Computed values

When Y₁₃Mg₂ (C2/m) is calculated with r2SCAN meta-GGA, the max. atomic moment is 0.36 Bohr magnetons, the μ0M is 0.00 T and the absolute DOS spin polarization at EF is 0.00 %.
We ran GGA-PBEsol on the (101) surface of Sr3AuZr4(AsO4)8 (P1) (remark: may be polar) and found that its surface energy is 0.47 J/m^2.